Within PET-OMAD-S (machine-learned potential), Au6Ag5Cu (No. 71) is found to have a volume of 16 Å³/atom.
Within PBEsol+DMFT, Fe substituting for Co in Co2PtPdSi2 (P4mm) (12.5% Fe) is found to have a largest lasting moment of a d shell in the paramagnet of 1.898 μB and a largest instantaneous moment of a d shell of 2.305 μB.
Within DFT (LDA), Y5Sc3C2N2S4 (No. 8) (remark: doubtful: it includes the strain energy of another functional's geometry) is found to have a formation energy of -1.8 eV/atom.
Within HISS, Zr6AlGaP (P-6) is found to have a calculated band gap of 0.0 eV.
Within PET-OMat-S (machine-learned potential), neutral carbon at an interstitial site in SrLaAg2Ge2 (No. 164) (24-atom cell, from the pure elements) is found to have a formation energy of 2.0 eV.
Within TM, HfZrCGe (No. 187) is found to have a density of states within about 0.4 eV of the Fermi level of 0.363 states/eV per atom.
The (001) face of FeZn2 (No. 63) (12.6 Å film) was studied in DFT-PBEsol, where its mean distance to the nearest neighbour equals 2.508 Å, its distance between the film's outermost nuclei equals 10.97 Å and its shortest distance between two atoms equals 2.375 Å.
A neutral platinum monovacancy (next to 12 Pt) in Pt7Ag (No. 225) (32-atom cell) was studied in DFT-PBEsol, where its density of states within about 0.4 eV of the Fermi level equals 1.138 states/eV per atom.